Simulation summary

When a Mn dopant on a Mg site (next to 3 In, 3 Ir, 4 Mg and 1 Ni) in hexagonal Mg$_4$IrNiIn$_2$ (P-6m2, no. 187) (1 in every 16 substituted) is calculated with HSEsol, the density of states within about 0.4 eV of the Fermi energy is 0.381 states/eV per atom, the spin polarization near the Fermi level is -0.86 %, the net spin magnetisation per cell is 4.282 μB and the largest on-site spin moment is 4.384 μB.
When an In dopant on a Mg site (next to 2 Ag, 6 Au and 6 Mg) in monoclinic Mg$_3$Au$_2$Ag$_2$ (C2/m, no. 12) (1 in every 12 substituted) is calculated with r2SCAN, the density of states within about 0.4 eV of the Fermi energy is 0.264 states/eV per atom.
We ran PBEsol on hexagonal YV$_6$Sn$_6$ (P6/mmm, no. 191) and found that its density of states within about 0.4 eV of the Fermi energy is 0.632 states/eV per atom.
We ran r2SCAN on a Sn dopant on an In site (site 2 of 2) in trigonal La$_9$In$_3$N$_2$ (P-3m1, no. 164) (1 in every 6 substituted) and found that its density of states within about 0.4 eV of the Fermi energy is 0.834 states/eV per atom.
We ran LDA on a neutral Nb-on-Ru antisite in Nb3MoRu2 (P4/mmm) (24-atom cell) and found that its density of states within about 0.4 eV of the Fermi energy is 0.695 states/eV per atom.
When an Al dopant on a Ge site (site 3 of 3) in orthorhombic Ca$_2$NbPt$_3$Ge$_4$ (C222, no. 21) (1 in every 12 substituted) is calculated with HISS, the density of states within about 0.4 eV of the Fermi energy is 0.353 states/eV per atom.
We ran HISS on a neutral Ga vacancy (site 1 of 3) in orthorhombic Y$_4$CoGa$_3$ (Pmm2, no. 25) (cell size N$_{atoms}$ = 32) and found that its density of states within about 0.4 eV of the Fermi energy is 0.616 states/eV per atom.
When rhombohedral Sb (R-3m) is calculated with r2SCAN+rVV10 (remark: doubtful), the density of states within about 0.4 eV of the Fermi energy is 0.131 states/eV per atom.
When a Bi dopant on a Si site in orthorhombic HfWSi (Pnma, no. 62) (1 in every 8 substituted) is calculated with PBEsol, the density of states within about 0.4 eV of the Fermi energy is 0.458 states/eV per atom.
We ran vdW-DF2 on Ge substituting for Al in TiMo5Al2 (P-4m2) (1 in 8) and found that its density of states within about 0.4 eV of the Fermi energy is 0.627 states/eV per atom.
We ran PBEsol on a neutral Cr vacancy in cubic HfCr$_2$ (Fd-3m, no. 227) (cell size N$_{atoms}$ = 24) and found that its density of states within about 0.4 eV of the Fermi energy is 0.987 states/eV per atom.
When tetragonal Ta$_3$Nb$_4$Fe (P4/mmm, no. 123) is calculated with r2SCAN, the density of states within about 0.4 eV of the Fermi energy is 1.056 states/eV per atom, the spin polarization near the Fermi level is 1.49 % and the largest on-site spin moment is 1.898 μB.